Calculated properties

MgHg2Se2S [Cmc21]
functional: r2SCAN+rVV10
magnetic moment: 0.00 Bohr magnetons per atom

Sc2O3 (scandia) [R-3c]
functional: DFT (r2SCAN)
ion-clamped dielectric constant (r²SCAN): 4.39
measured: Sc2O3 (Ia-3): electronic permittivity = 4 (from n squared)

ordered inverse spinel zinc orthostannate [P4_122]
functional: HSEsol
theoretical energy gap: 3.32 eV

Y5In2O2 [Imma], (001) surface
functional: DFT (r2SCAN)
E_surf: 0.98 J/m²

Nb3 Ta5 [P4/mmm], (0 0 1) facet
functional: DFT (r2SCAN)
E_surf: 2.52 J/m²

As8 Cd7 Sb8 Sn8 Zr1 [P1]
functional: r2SCAN+rVV10
maximum on-site magnetic moment: 0.61 μB
volume magnetization μ_0M: 0.00 T
magnitude of the spin polarization at the Fermi level: 0.00 %
FM stabilisation energy against the most favourable competing order: -22 meV per magnetic atom

Pd1 Si1 Ti1 [Pnma], (2 1 0) facet
functional: BEEF-vdW, on RPBE's structures
ΔE_ads of H* (DFT, BEEF-vdW): -0.33 eV
ΔE_ads of S* (DFT, BEEF-vdW): -2.17 eV
ΔE_H* − ΔE_S* from BEEF-vdW: 1.84 eV

BeSnSb2 [I-42d], (116) surface
functional: r2SCAN+rVV10
E_surf: 0.80 J/m²

RbPdCd3 [R-3m]
functional: r2SCAN+rVV10
magnetic moment: 0.00 Bohr magnetons per atom

Al15 C8 Mo1 [P3m1]
functional: DFT (r2SCAN)
D_calc: 3.14 g/cm^3
energy above the lowest-energy combination of other phases: 277 meV/atom
cohesive energy E_c: 4.98 eV/atom
DOS at the Fermi level: 0.16 per eV per atom

BaSeO4 [Pnma]
functional: DFT (r2SCAN)
elongation of the Wulff shape: 1.028
particle flatness (Wulff model): 1.15
weighted surface energy γ̄ (Wulff shape): 0.41 J/m²
5 nm particle formation energy: -1.819 eV/atom

Ba1 Ca1 O4 [P-1]
functional: TASK
theoretical difference between the minimum direct gap and the fundamental gap with the TASK functional: 0.00 eV